Q: What does DFT (r2SCAN) give for a neutral fluorine vacancy (site 3 of 3) in RbBeF$_3$ in P2$_1$2$_1$2$_1$, orthorhombic (40-atom simulation cell, with respect to the elemental phases)?
A: The defect formation energy is 7.06 eV.

Q: What does hybrid DFT (HSE06) give for the neutral selenium self-interstitial in Y$_8$P$_3$Se$_4$S in R-3m, rhombohedral (32-atom simulation cell, with respect to the elemental phases) (remark: doubtful: it includes the strain energy of another functional's geometry)?
A: The defect formation energy is 2.20 eV.

Task: estimate the hybrid DFT (HSE06) result for neutral copper in an interstitial position in NbMo$_3$SSe$_7$ in P3m1, trigonal (36-atom simulation cell, with respect to the elemental phases) (remark: doubtful: it includes the strain energy of another functional's geometry).
Answer: defect formation energy 0.30 eV

Q: What does DFT (r2SCAN) give for a neutral tellurium vacancy (2-fold site) in Ga$_2$Te$_3$ in Cm, monoclinic (Te-rich case, periodic cell with 35 atoms)?
A: The defect formation energy is 1.29 eV.

Q: What does DFT (r2SCAN) give for a neutral Nb-on-Rh antisite in Nb2RhAu2 in Immm (35-atom cell, from the pure elements)?
A: The defect formation energy is 1.92 eV.

Q: What does DFT (PBEsol) give for neutral hydrogen in an interstitial position in Fr$_2$ZnTe$_2$ in C2/c, monoclinic (30-atom simulation cell, with respect to the elemental phases)?
A: The defect formation energy is 1.89 eV.

Task: estimate the hybrid DFT (HSE06) result for a neutral tellurium-on-selenium antisite (site 1 of 3) in W$_2$Se$_3$Te in P-6m2, hexagonal (36-atom simulation cell, with respect to the elemental phases) (remark: doubtful: it includes the strain energy of another functional's geometry).
Answer: defect formation energy 0.78 eV

Q: What does DFT (r2SCAN) give for a neutral gallium-on-indium antisite in InGa$_2$As$_3$ in Pmm2, orthorhombic (24-atom simulation cell, with respect to the elemental phases)?
A: The defect formation energy is -0.16 eV.

Q: What does SCAN+rVV10 give for a neutral fluorine vacancy in FeVP$_2$O$_8$F$_2$ in P-1, triclinic (28-atom simulation cell, with respect to the elemental phases) (remark: doubtful: it includes the strain energy of another functional's geometry)?
A: The defect formation energy is 3.70 eV.

Q: What does SevenNet-0+D3(BJ) (machine-learned potential) give for a neutral S vacancy (site 3 of 4) in WMo2SnS8 in P-6m2 (48-atom cell, from the pure elements)?
A: The defect formation energy is 3.25 eV.

Task: estimate the vdW-DF2 result for a neutral silver vacancy in Ag$_2$CdI$_4$ in I-42m, tetragonal (35-atom simulation cell, with respect to the elemental phases) (remark: doubtful: it includes the strain energy of another functional's geometry).
Answer: defect formation energy 0.80 eV

Task: estimate the PBEsol+D3(BJ) result for a neutral chlorine vacancy in CsClF$_2$ in Pnnm, orthorhombic (32-atom simulation cell, with respect to the elemental phases) (remark: doubtful: it includes the strain energy of another functional's geometry).
Answer: defect formation energy 2.55 eV

Task: estimate the DFT (LDA) result for a neutral phosphorus-on-tin antisite (3-fold site) in Sn$_3$P$_4$ in R-3m, rhombohedral (Sn-rich case, periodic cell with 28 atoms) (remark: doubtful: it includes the strain energy of another functional's geometry).
Answer: defect formation energy 0.74 eV

Q: What does DFT (LDA) give for the neutral mercury self-interstitial in CdHg$_4$Zn$_3$Te$_8$ in Cmm2, orthorhombic (32-atom simulation cell, with respect to the elemental phases) (remark: doubtful: it includes the strain energy of another functional's geometry)?
A: The defect formation energy is 1.27 eV.

Task: estimate the hybrid DFT (HSE06) result for a neutral cobalt vacancy (site 1 of 3) in La$_2$Co$_3$NiSi$_4$ in P-4m2, tetragonal (30-atom simulation cell, with respect to the elemental phases) (remark: doubtful: it includes the strain energy of another functional's geometry).
Answer: defect formation energy 1.50 eV

Task: estimate the PET-MAD-S 1.6 (machine-learned potential) result for a neutral platinum vacancy in Ba$_2$Pt$_6$GaAs in R-3m, rhombohedral (30-atom simulation cell, with respect to the elemental phases).
Answer: defect formation energy 0.83 eV

Q: What does hybrid DFT (HSE06) give for a neutral magnesium-on-aluminum antisite in Mg$_3$RhAl$_3$Si$_2$ in P31m, trigonal (54-atom simulation cell, with respect to the elemental phases) (remark: doubtful: it includes the strain energy of another functional's geometry)?
A: The defect formation energy is 0.63 eV.

Q: What does DFT (r2SCAN) give for a neutral Cu interstitial in MgZnCo4S8 in F-43m (28-atom cell, from the pure elements)?
A: The defect formation energy is 1.72 eV.

Q: What does GAM give for neutral helium in an interstitial position in La$_3$RhIn$_3$Sn$_2$ in P31m, trigonal (27-atom simulation cell, with respect to the elemental phases) (remark: doubtful: it includes the strain energy of another functional's geometry)?
A: The defect formation energy is 1.57 eV.

Task: estimate the PET-MAD-S 1.6 (machine-learned potential) result for a neutral ruthenium-on-gallium antisite (11-fold site) in HfRuGa$_5$ in P4/mmm, tetragonal (28-atom simulation cell, with respect to the elemental phases).
Answer: defect formation energy 0.65 eV

Q: What does DFT (PBEsol) give for neutral hydrogen in an interstitial position in Rh$_2$Ga$_2$Ge in P-3m1, trigonal (30-atom simulation cell, with respect to the elemental phases)?
A: The defect formation energy is 0.22 eV.

Q: What does hybrid DFT (HSE06) give for a neutral Br interstitial in Li5NBr2 in Immm (40-atom cell, from the pure elements) (remark: doubtful: it includes the strain energy of another functional's geometry)?
A: The defect formation energy is 0.36 eV.

Task: estimate the PET-OMat-S (machine-learned potential) result for a neutral hafnium vacancy (site 1 of 2) in Hf$_4$AlC$_2$Te in P-6m2, hexagonal (32-atom simulation cell, with respect to the elemental phases).
Answer: defect formation energy 3.33 eV

Q: What does DFT (LDA) give for neutral argon in an interstitial position in In$_4$AlPAs$_4$ in Cm, monoclinic (30-atom simulation cell, with respect to the elemental phases) (remark: doubtful: it includes the strain energy of another functional's geometry)?
A: The defect formation energy is 2.64 eV.

Q: What does MS1 give for a neutral tantalum-on-tungsten antisite in Ta$_2$WSi$_2$ in P4/mbm, tetragonal (30-atom simulation cell, with respect to the elemental phases) (remark: doubtful: it includes the strain energy of another functional's geometry)?
A: The defect formation energy is -0.68 eV.

Task: estimate the DFT (PBEsol) result for a neutral Ga-on-In antisite (site 1 of 2) in In2Ga2Al3Sb7 in P1 (28-atom cell, from the pure elements).
Answer: defect formation energy -0.07 eV

Q: What does MACE-MPA-0 (machine-learned potential) give for a neutral palladium-on-yttrium antisite in Y$_3$PtPd$_2$Sn$_3$ in P31m, trigonal (27-atom simulation cell, with respect to the elemental phases)?
A: The defect formation energy is 2.24 eV.

Task: estimate the MACE-MPA-0 (machine-learned potential) result for a neutral tellurium vacancy (site 2 of 2) in Pb$_8$S$_3$SeTe$_4$ in R-3m, rhombohedral (32-atom simulation cell, with respect to the elemental phases).
Answer: defect formation energy 1.80 eV

Q: What does DFT (PBEsol) give for a neutral gold-on-rhodium antisite in Sc$_3$RhAu$_2$ in P4/mmm, tetragonal (24-atom simulation cell, with respect to the elemental phases)?
A: The defect formation energy is 0.44 eV.

Q: What does DFT (PBEsol) give for a neutral Ir vacancy (site 4 of 5) in RuIr in Cm (30-atom cell, Ir-rich)?
A: The defect formation energy is 2.67 eV.

Q: What does MS-B86bl give for a neutral palladium-on-indium antisite in Mg$_5$Pd$_4$In$_4$ in P-1, triclinic (26-atom simulation cell, with respect to the elemental phases) (remark: doubtful: it includes the strain energy of another functional's geometry)?
A: The defect formation energy is -0.17 eV.

Task: estimate the DFT (LDA) result for a neutral Rb vacancy in RbSnBi in P63mc (24-atom cell, from the pure elements) (remark: doubtful: it includes the strain energy of another functional's geometry).
Answer: defect formation energy 2.00 eV